DFT results

Formula	Case	Theory	Remark	E$_{rel}$ of the parent crystal (reference: bulk monoclinic P21/c) [meV per cation]
free-standing (100) slab of nonpolar orthorhombic (Pbcn) ZrO$_2$ with 4 cation layers	indices based on a 5.0 × 5.6 × 5.2 Å unit cell, bare surfaces	one-shot HSE06 on r²SCAN+rVV10 orbitals and geometries	not checked against measurements	108.6
a free-standing (001) film of 6 cation layers cut from polar orthorhombic (Pca21) Hf0.5Zr0.5O2	polar axis c, Hf and Zr in alternate planes, with 2 × (O replaced by NH) on each face per 26 Å² cell, faces named by its polarization as cut	one-shot HSE06 on r²SCAN+rVV10 orbitals and geometries	not checked against measurements	66.7
slab model of the orthorhombic Pca21 HfO$_2$ (001) surface (free-standing, 8 cation layers)	c as the polar axis, unpassivated, surface polarity assigned as cleaved	LDA on r²SCAN+rVV10 geometries	not checked against measurements	48.6